Simulation summary

compound & symmetry & system & theory & remark & result \\
\hline
ordered Cd₀.₇₅Zn₀.₂₅Se₀.₂₅Te₀.₇₅ & R3m & - & HISS & - & calculated direct gap Eg,dir 1.638 eV \\
Ba₄SbAs₃O₁₄ & C2/m & - & r²SCAN+D3(BJ) & - & relative permittivity εr (electronic contribution, averaged over directions) 4.393; zero-frequency electronic refractive index (directional average) 2.096 \\
GaAl₂As₂P & I-4m2 & - & GGA-PBEsol & - & bulk modulus K 76 GPa \\
AgCu₅ & P-62m & - & GGA-PBEsol & - & bulk modulus K 155 GPa \\
VTi₃C₂Si₂ & Pmm2 & - & r²SCAN+SOC & - & density of states N(E) averaged over approximately EF ± 0.2 eV 0.529 states/eV per atom \\
KNaO & P4/nmm & - & GGA-PBEsol & - & relative permittivity εr (electronic contribution, averaged over directions) 3.221; zero-frequency electronic refractive index (directional average) 1.795; extraordinary minus ordinary refractive index 0.033 \\
TiS & P-6m2 & - & CHGNet 0.3.0 (machine-learned potential) & without LO-TO splitting & highest-frequency Γ mode without LO–TO splitting 241 1/cm \\
Ce3GaN & Pm-3m & - & AM05 & - & bulk modulus K 82 GPa \\
BeMn₄Se₂Te₃ & Cm & on the lattice of BeCd4Se2Te3 & GGA-PBEsol & without LO-TO splitting & highest-frequency Γ mode without LO–TO splitting 409 1/cm \\
GaAl₂BP₄ & P3m1 & +0.5% biaxial strain in the (0001) plane & r2SCAN meta-GGA & - & ΔE vs. the undeformed cell 0.590 meV per atom; half-trace of the in-plane stress tensor (compression negative) 1.063 GPa \\
ordered Cd₀.₃₇₅Zn₀.₆₂₅S₀.₆₂₅Se₀.₃₇₅ & P3m1 & - & PET-OMat-S+D3(BJ) (machine-learned potential) & - & elastic stiffness constant C44 19.38 GPa; νH 0.336; longitudinal acoustic velocity (polycrystalline average) 4.409 km/s; S-wave velocity of the polycrystalline material 2.190 km/s; Debye temperature from elastic constants 258.2 K \\
KAlSbH & R3m & -2% biaxial strain in the (0001) plane & GGA-PBEsol & without LO-TO splitting & highest-frequency Γ mode without LO–TO splitting 1547 1/cm \\